[HSE06 on r2SCAN geometries] low-density amorphous structure of InGaZnO4 at 5.53 grams per cubic centimetre, In atom (neighbours O at 2.15, 2.15, 2.18, 2.22, 2.30 and 2.45 Å; H at 2.15 Å; nearest metal Zn at 2.93 Å; 2.15 Å from the defect) at interstitial H (charge 0; as H on metal; nearest metals Zn at 1.8 Å, In at 2.2 Å, In at 3.0 Å, Zn at 3.1 Å and Zn at 3.3 Å) (remark: a learned potential made the glass; the structure isn't a minimum in HSE06; this form is never the stable one in HSE06): atomic s spin population ρs in the PAW sphere = -0.007 electrons, spin-up minus spin-down p occupancy of the atom's PAW sphere = -0.001 electrons, on-site d spin population (PAW sphere) = 0.007 electrons
[HSE06 on r2SCAN geometries] amorphous In-Ga-O with In:Ga = 1:2, O atom (neighbours Ga at 1.89 Å (which has 4 O), Ga at 1.90 Å (5 O), In at 2.11 Å (5 O); 2.44 Å from the defect) at interstitial H (charge 0; as H on metal; nearest metals Ga at 2.1 Å, Ga at 2.5 Å, In at 2.5 Å, Ga at 2.6 Å and Ga at 3.1 Å) (remark: a learned potential made the glass; this form is never the stable one in HSE06): atomic s spin population ρs in the PAW sphere = 0.003 electrons, spin-up minus spin-down p occupancy of the atom's PAW sphere = 0.056 electrons
[DFT (r2SCAN)] amorphous InGaZnO_x (In/Ga/Zn molar ratio 3/2/1), In atom (neighbours O at 2.05, 2.06, 2.07 and 2.08 Å; nearest metal Ga at 3.31 Å; 4.29 Å from the defect) at an O vacancy (charge +1; the missing O was bonded to 3 In; nearest metals In at 2.1 Å, In at 2.4 Å, In at 3.2 Å, In at 3.3 Å and Ga at 3.5 Å) (remark: a learned potential made the glass; it may ionize in a larger cell; this form is never the stable one in HSE06): atomic s spin population ρs in the PAW sphere = 0.011 electrons, spin-up minus spin-down p occupancy of the atom's PAW sphere = 0.002 electrons, on-site d spin population (PAW sphere) = 0.000 electrons
[HSE06 on r2SCAN geometries] amorphous In-Zn-O with In:Zn = 1:3, In atom (neighbours O at 2.07, 2.07, 2.16, 2.22 and 2.35 Å; nearest metal Zn at 3.16 Å; 4.99 Å from the defect) at an O vacancy (charge +1; the missing O was bonded to 2 In and 2 Zn; nearest metals Zn at 1.8 Å, In at 2.1 Å, Zn at 2.2 Å, In at 2.9 Å and Zn at 3.0 Å) (remark: a learned potential made the glass; it may ionize in a larger cell; this form is never the stable one in HSE06): atomic s spin population ρs in the PAW sphere = 0.002 electrons, spin-up minus spin-down p occupancy of the atom's PAW sphere = 0.002 electrons, on-site d spin population (PAW sphere) = 0.001 electrons
[HSE06 on r2SCAN geometries] amorphous InGaZnO_x (In/Ga/Zn molar ratio 1/2/1), In atom (neighbours O at 2.10, 2.10, 2.15, 2.29 and 2.52 Å; nearest metal Ga at 2.90 Å; 4.45 Å from the defect) at an O vacancy holding one H (charge 0; as H on metal; the missing O was bonded to 1 In, 1 Ga and 1 Zn; nearest metals In at 2.0 Å, Zn at 2.1 Å, Ga at 2.5 Å, Ga at 3.2 Å and Zn at 3.5 Å) (remark: a learned potential made the glass; this form is never the stable one in HSE06): atomic s spin population ρs in the PAW sphere = 0.050 electrons, spin-up minus spin-down p occupancy of the atom's PAW sphere = 0.047 electrons, on-site d spin population (PAW sphere) = 0.014 electrons
[DFT (r2SCAN)] amorphous Ga-Zn-O with Ga:Zn = 1:2, Zn atom (neighbours O at 1.87, 1.96, 2.02 and 2.05 Å; nearest metal Zn at 2.76 Å; 4.53 Å from the defect) at an O vacancy (charge +1; the missing O was bonded to 1 Ga and 3 Zn; nearest metals Zn at 1.6 Å, Zn at 1.9 Å, Zn at 2.2 Å, Ga at 3.2 Å and Zn at 3.2 Å) (remark: a learned potential made the glass; this form is never the stable one in HSE06): atomic s spin population ρs in the PAW sphere = 0.005 electrons, spin-up minus spin-down p occupancy of the atom's PAW sphere = 0.003 electrons, on-site d spin population (PAW sphere) = 0.001 electrons
[DFT (r2SCAN)] amorphous Ga-Zn-O with Ga:Zn = 2:1, Ga atom (neighbours O at 1.83, 1.88, 2.03 and 2.03 Å; H at 1.72 Å; nearest metal Ga at 2.84 Å; 1.72 Å from the defect) at an O vacancy holding one H (charge 0; as H on metal; the missing O was bonded to 3 Ga; nearest metals Ga at 1.7 Å, Ga at 1.9 Å, Ga at 2.2 Å, Zn at 3.1 Å and Ga at 3.1 Å) (remark: a learned potential made the glass; this form is never the stable one in HSE06): atomic s spin population ρs in the PAW sphere = 0.023 electrons, spin-up minus spin-down p occupancy of the atom's PAW sphere = 0.036 electrons, on-site d spin population (PAW sphere) = 0.009 electrons
[HSE06 on r2SCAN geometries] amorphous InGaZnO_x (In/Ga/Zn molar ratio 2/1/1), Zn atom (neighbours O at 1.89, 1.93, 2.03, 2.13 and 2.34 Å; nearest metal Ga at 2.86 Å; 4.34 Å from the defect) at interstitial H (charge 0; as H on metal; nearest metals Ga at 1.9 Å, Zn at 2.6 Å, Ga at 2.7 Å, Ga at 2.8 Å and In at 2.9 Å) (remark: a learned potential made the glass; this form is never the stable one in HSE06): atomic s spin population ρs in the PAW sphere = -0.001 electrons, spin-up minus spin-down p occupancy of the atom's PAW sphere = 0.000 electrons, on-site d spin population (PAW sphere) = 0.003 electrons
[LAK on r2SCAN geometries] amorphous Ga-Zn-O with Ga:Zn = 1:1, Zn atom (neighbours O at 1.88, 1.98, 1.99 and 2.05 Å; nearest metal Zn at 2.83 Å; 4.65 Å from the defect) at an O vacancy (charge +1; the missing O was bonded to 1 Ga and 3 Zn; nearest metals Zn at 1.6 Å, Zn at 1.7 Å, Zn at 2.4 Å, Ga at 3.1 Å and Ga at 3.3 Å) (remark: a learned potential made the glass; this form is never the stable one in HSE06): atomic s spin population ρs in the PAW sphere = 0.002 electrons, spin-up minus spin-down p occupancy of the atom's PAW sphere = 0.002 electrons, on-site d spin population (PAW sphere) = 0.001 electrons
[DFT (r2SCAN)] amorphous InGaZnO_x (In/Ga/Zn molar ratio 1/3/6), Zn atom (neighbours O at 1.92, 2.03 and 2.06 Å; H at 1.70 Å; nearest metal Zn at 3.16 Å; 1.7 Å from the defect) at an O vacancy holding one H (charge 0; as H on metal; the missing O was bonded to 4 Zn; nearest metals Zn at 2.0 Å, Zn at 2.0 Å, Zn at 2.0 Å, Zn at 2.2 Å and Zn at 3.2 Å) (remark: a learned potential made the glass; it may ionize in a larger cell; this form is never the stable one in HSE06): atomic s spin population ρs in the PAW sphere = 0.007 electrons, spin-up minus spin-down p occupancy of the atom's PAW sphere = 0.009 electrons, on-site d spin population (PAW sphere) = 0.004 electrons
[LAK on r2SCAN geometries] amorphous In-Ga-Zn oxide (In:Ga:Zn = 2:1:2), O atom (neighbours Zn at 1.98 Å (which has 4 O), In at 2.12 Å (6 O), In at 2.14 Å (3 O); 3.44 Å from the defect) at an O vacancy holding one H (charge 0; as H on metal; the missing O was bonded to 2 In and 1 Ga; nearest metals Ga at 1.6 Å, In at 1.8 Å, In at 3.2 Å, Ga at 3.2 Å and Zn at 3.5 Å) (remark: a learned potential made the glass; this form is never the stable one in HSE06): atomic s spin population ρs in the PAW sphere = 0.004 electrons, spin-up minus spin-down p occupancy of the atom's PAW sphere = 0.076 electrons
[LAK on r2SCAN geometries] amorphous Ga-Zn-O with Ga:Zn = 1:5, Zn atom (neighbours O at 2.01, 2.07 and 2.11 Å; H at 1.70 Å; nearest metal Zn at 2.61 Å; 1.7 Å from the defect) at an O vacancy holding one H (charge 0; as H on metal; the missing O was bonded to 4 Zn; nearest metals Zn at 1.7 Å, Zn at 2.1 Å, Zn at 2.2 Å, Zn at 2.7 Å and Ga at 3.2 Å) (remark: a learned potential made the glass; it may ionize in a larger cell; this form is never the stable one in HSE06): atomic s spin population ρs in the PAW sphere = 0.023 electrons, spin-up minus spin-down p occupancy of the atom's PAW sphere = 0.027 electrons, on-site d spin population (PAW sphere) = 0.009 electrons
[DFT (r2SCAN)] amorphous In-Ga-Zn oxide (In:Ga:Zn = 3:1:2), In atom (neighbours O at 2.08, 2.11, 2.13, 2.21 and 2.22 Å; H at 2.08 Å; nearest metal Zn at 3.09 Å; 2.08 Å from the defect) at interstitial H (charge 0; as H on metal; nearest metals Zn at 1.9 Å, In at 2.1 Å, In at 2.4 Å, Zn at 2.8 Å and In at 3.3 Å) (remark: a learned potential made the glass; the structure isn't a minimum in HSE06; this form is never the stable one in HSE06): atomic s spin population ρs in the PAW sphere = -0.009 electrons, spin-up minus spin-down p occupancy of the atom's PAW sphere = -0.006 electrons, on-site d spin population (PAW sphere) = 0.009 electrons
[LAK on r2SCAN geometries] amorphous In-Ga-Zn oxide (In:Ga:Zn = 1:4:1), O atom (neighbours Ga at 1.94 Å (which has 4 O), Ga at 2.00 Å (4 O), Ga at 2.01 Å (4 O); 1.81 Å from the defect) at an O vacancy (charge +1; the missing O was bonded to 3 Ga; nearest metals Ga at 1.8 Å, Ga at 2.0 Å, Ga at 2.2 Å, Zn at 2.9 Å and Ga at 2.9 Å) (remark: a learned potential made the glass; it may ionize in a larger cell; this form is never the stable one in HSE06): atomic s spin population ρs in the PAW sphere = 0.012 electrons, spin-up minus spin-down p occupancy of the atom's PAW sphere = 0.036 electrons
[HSE06 on r2SCAN geometries] amorphous InGaZnO_x (In/Ga/Zn molar ratio 1/1/4), H atom (neighbours Zn at 1.80 Å (which has 3 O), Zn at 1.83 Å (3 O), Zn at 1.99 Å (3 O); nearest O at 2.68 and 2.71 Å; H at 2.27 Å) at an O vacancy holding two H (charge +1; as two H on metals; the missing O was bonded to 1 In and 3 Zn; nearest metals Zn at 1.8 Å, Zn at 1.9 Å, Zn at 2.1 Å, In at 2.6 Å and Ga at 3.2 Å) (remark: a learned potential made the glass; this form is never the stable one in HSE06): atomic s spin population ρs in the PAW sphere = 0.078 electrons
[DFT (r2SCAN)] amorphous In-Zn-O with In:Zn = 1:2, In atom (neighbours O at 2.06, 2.23, 2.23, 2.25, 2.26 and 2.38 Å; nearest metal Zn at 3.00 Å; 2.68 Å from the defect) at interstitial H (charge 0; as H on metal; nearest metals Zn at 1.7 Å, Zn at 1.8 Å, In at 2.3 Å, In at 2.7 Å and Zn at 3.5 Å) (remark: a learned potential made the glass; this form is never the stable one in HSE06): atomic s spin population ρs in the PAW sphere = -0.001 electrons, spin-up minus spin-down p occupancy of the atom's PAW sphere = -0.002 electrons, on-site d spin population (PAW sphere) = -0.001 electrons
[LAK on r2SCAN geometries] amorphous InGaZnO_x (In/Ga/Zn molar ratio 1/3/2), Ga atom (neighbours O at 1.84, 1.85, 1.86 and 1.92 Å; nearest metal Zn at 2.82 Å; 4.86 Å from the defect) at an O vacancy holding one H (charge 0; as H on metal; the missing O was bonded to 1 Ga and 3 Zn; nearest metals Zn at 1.4 Å, Ga at 1.8 Å, Ga at 3.2 Å, Zn at 3.4 Å and Ga at 3.6 Å) (remark: a learned potential made the glass; this form is never the stable one in HSE06): atomic s spin population ρs in the PAW sphere = 0.004 electrons, spin-up minus spin-down p occupancy of the atom's PAW sphere = 0.004 electrons, on-site d spin population (PAW sphere) = 0.001 electrons
[HSE06 on r2SCAN geometries] amorphous In-Ga-Zn oxide (In:Ga:Zn = 2:3:1), In atom (neighbours O at 2.08, 2.09, 2.10 and 2.18 Å; nearest metal Ga at 2.96 Å; 1.67 Å from the defect) with the most spin in its sphere at an O vacancy holding one H (charge 0; as H on metal; the missing O was bonded to 2 In and 2 Ga; nearest metals In at 1.7 Å, Zn at 1.8 Å, Ga at 2.2 Å, Ga at 3.2 Å and Ga at 3.6 Å) (remark: a learned potential made the glass; it may ionize in a larger cell; this form is never the stable one in HSE06): atomic s spin population ρs in the PAW sphere = 0.066 electrons, spin-up minus spin-down p occupancy of the atom's PAW sphere = 0.061 electrons, on-site d spin population (PAW sphere) = 0.020 electrons
[LAK on r2SCAN geometries] amorphous InGaZnO_x (In/Ga/Zn molar ratio 2/1/3), In atom (neighbours O at 2.05, 2.14, 2.20, 2.21 and 2.32 Å; nearest metal Zn at 3.02 Å; 2.32 Å from the defect) at an O vacancy (charge +1; the missing O was bonded to 1 In, 1 Ga and 1 Zn; nearest metals Ga at 2.0 Å, Zn at 2.2 Å, In at 2.3 Å, In at 2.9 Å and Zn at 3.2 Å) (remark: a learned potential made the glass; this form is never the stable one in HSE06): atomic s spin population ρs in the PAW sphere = 0.005 electrons, spin-up minus spin-down p occupancy of the atom's PAW sphere = 0.003 electrons, on-site d spin population (PAW sphere) = 0.003 electrons
[LAK on r2SCAN geometries] Ga2O3 with an amorphous structure, H atom (neighbours Ga at 1.71 Å (which has 4 O), Ga at 1.92 Å (3 O), Ga at 2.02 Å (5 O); nearest O at 2.31 and 2.40 Å) at an O vacancy holding one H (charge 0; as H on metal; the missing O was bonded to 4 Ga; nearest metals Ga at 1.6 Å, Ga at 2.0 Å, Ga at 2.2 Å, Ga at 2.2 Å and Ga at 3.3 Å) (remark: a learned potential made the glass; it may ionize in a larger cell; this form is never the stable one in HSE06): atomic s spin population ρs in the PAW sphere = 0.018 electrons
[LAK on r2SCAN geometries] amorphous In-Ga-O with In:Ga = 1:5, In atom (neighbours O at 2.06, 2.07, 2.11, 2.15 and 2.23 Å; nearest metal Ga at 3.08 Å; 3.52 Å from the defect) at an O vacancy (charge +1; the missing O was bonded to 4 Ga; nearest metals Ga at 1.9 Å, Ga at 2.2 Å, Ga at 2.3 Å, Ga at 2.4 Å and Ga at 3.5 Å) (remark: a learned potential made the glass; it may ionize in a larger cell; this form is never the stable one in HSE06): atomic s spin population ρs in the PAW sphere = 0.003 electrons, spin-up minus spin-down p occupancy of the atom's PAW sphere = 0.000 electrons, on-site d spin population (PAW sphere) = 0.000 electrons
[DFT (r2SCAN)] amorphous In-Zn-O with In:Zn = 1:5, O atom (neighbours Zn at 1.87 Å (which has 3 O), Zn at 1.93 Å (3 O), Zn at 2.00 Å (4 O); 3.11 Å from the defect) at an O vacancy (charge +1; the missing O was bonded to 4 Zn; nearest metals Zn at 1.9 Å, Zn at 1.9 Å, Zn at 2.0 Å, Zn at 2.1 Å and Zn at 3.5 Å) (remark: a learned potential made the glass; it may ionize in a larger cell; this form is never the stable one in HSE06): atomic s spin population ρs in the PAW sphere = 0.006 electrons, spin-up minus spin-down p occupancy of the atom's PAW sphere = 0.052 electrons